Computed values

HSE06-D3(BJ)//r2SCAN+rVV10 run on Si(110) surface covered with adsorbed hydrogen, neutral Te atom on Si's site, 1.25 nm² supercell (remark: r2SCAN+rVV10 missed its lab check; its electronic state is in doubt) finished: segregation energy from the sixth atomic layer to the top atomic layer, with that site's H gone to the gas as ½ H2 (negative if favourable) = -1.32 eV
optB88-vdW//rev-vdW-DF2 run on the reaction SiBrCl* → SiBr* + Cl* on Si/Ti-terminated C54-TiSi2(131) (axes a < b < c) (remark: not checked against measurements) finished: reaction energy (each species adsorbed separately) = 0.11 eV